Formula; Symmetry; System; Method; Remark; Theoretical smallest valence-to-conduction band gap at the same k-point [eV]; experiment
BaTiO₃ (barium titanate); Pm-3m, cubic; at the lattice parameters of PbTiO₃; PBE+U; -; 2.307; unstrained BaTiO3 (Pm-3m): band gap = 3.41 eV (thermal gap from high-temperature equilibrium conductivity (above 600 C), conductivity minimum vs PO2)
HfZr2TiS8; I-42m; -; GGA-PBE; -; 0.726; -
Ge₃Si₅Sn₄; Cm, monoclinic; -; r²SCAN; doubtful: the k-points may have missed a band edge, or a crossing of bands; 0.336; -
Li₂O₃S; Cc, monoclinic; -; HSE06@PBE; -; 6.442; -